DFT results

ZnTe (P3m1); r²SCAN; calculated band gap 1.80 eV; vs lab value: ZnTe (zinc blende, F-43m): band gap 2.25 eV